{"compound": "HfO2 (polar orthorhombic Pca2₁) doped with Mg on 6.25% of the cation sublattice and charge-balanced by vacancies on 3.12% of O sites", "system": "one Hf30Mg2O62 quasi-random supercell as a single-domain (111) film, equibiaxial strain of +2%, Voigt axes set with 1 on the long axis and 3 on the polarization vector counted from the fluorite structure", "method": "r2SCAN meta-GGA", "remark": "not checked against measurements", "stiffness matrix element C44 [GPa]": 70, "stiffness matrix element C55 [GPa]": 56, "stiffness matrix element C66 [GPa]": 88}
{"compound": "HfO2 (polar orthorhombic Pca2₁) doped with Sc on 6.25% of the cation sublattice and charge-balanced by vacancies on 1.56% of O sites", "system": "one Hf30Sc2O63 quasi-random supercell as a single-domain (111) film, equibiaxial strain of -3%, Voigt axes set with 1 on the long axis and 3 on the polarization vector counted from the fluorite structure", "method": "GGA-PBEsol", "remark": "not checked against measurements", "stiffness matrix element C44 [GPa]": 87, "stiffness matrix element C55 [GPa]": 94, "stiffness matrix element C66 [GPa]": 131}
{"compound": "Hf0.5Zr0.5O2 (polar orthorhombic Pca2₁) doped with B on 12.5% of the cation sublattice and charge-balanced by vacancies on 3.12% of O sites", "system": "no applied stress, random alloy modelled by one Hf14Zr14B4O62 SQS, single-domain, axis convention: 1 the longest axis, 3 parallel to P on the fluorite-referenced branch", "method": "DFT-LDA", "remark": "not checked against measurements", "stiffness matrix element C44 [GPa]": 63, "stiffness matrix element C55 [GPa]": 67, "stiffness matrix element C66 [GPa]": 72}
{"compound": "HfO2 (polar orthorhombic Pca2₁) doped with Gd on 6.25% of the cation sublattice and charge-balanced by vacancies on 1.56% of O sites", "system": "one Hf30Gd2O63 quasi-random supercell as a single-domain (001) film, equibiaxial strain of +2%, Voigt axes set with 1 on the long axis and 3 on the polarization vector counted from the fluorite structure", "method": "r2SCAN+rVV10", "remark": "not checked against measurements", "stiffness matrix element C44 [GPa]": 86, "stiffness matrix element C55 [GPa]": 65, "stiffness matrix element C66 [GPa]": 102}